Calculated properties

Crystal  Symmetry  System  Theory  Result
tetragonal SiS2  I-42d  (110) surface, 13.4 Å film  GGA-PBE  CBM depth below vacuum 4.31 eV
intermetallic MgTiAgTl  -  (110) film, about 10 Å thick, with Ga for the outermost Tl  GGA-PBE  workfunction 4.05 eV